With HSE06, we obtain for a Si monovacancy (V(Si)) in alpha-quartz silicon dioxide (charge -3, spin 1/2, about C1 symmetry, nucleus: O with 2 Si at 1.58 to 1.82 Å, part of the defect, 2.97 Å from the atom with the most spin) (remark: HSE06, which gave the structure, may spread the hole too far) a principal ¹⁷O hyperfine value (smallest in size) of 0.18 MHz, a principal ¹⁷O hyperfine value (middle in size) of 0.86 MHz, a principal ¹⁷O hyperfine value (largest in size) of 0.88 MHz and a core-polarization part of the isotropic ¹⁷O hyperfine coupling of -0.07 MHz.
With a collision-limit estimate on PBE0-D3(BJ) with Lindemann falloff, we obtain for the gas-phase reaction CH3NCNCH3 → CH3NCN + CH3 (remark: not checked against measurements) a log10 of an upper bound on the rate constant in s⁻¹ (300 °C, in 100 Pa of N2) of -8.3.